compound, space group, theory, result
triclinic Ni₂Pd₁₃, P-1, r2SCAN, mean atomic volume 14.5 Å³/atom
monoclinic Rb₃YO₃, C2/m, r2SCAN, formation energy from the elements -2.08 eV per atom
CuIn2PS2, I-4m2, r2SCAN, magnetization M 0.00 μB/atom
monoclinic Ir₄Al₁₃, C2/m, r2SCAN, magnetization M 0.00 μB/atom